Calculated properties

We ran r2SCAN on In3Al2PN3As [Pm] (remark: doubtful: the cell and its end members may not have kept one structure) and found that its mixing enthalpy with respect to R3m In3Al2N4As and R3m In3Al2P4As is 89.67 meV atom⁻¹.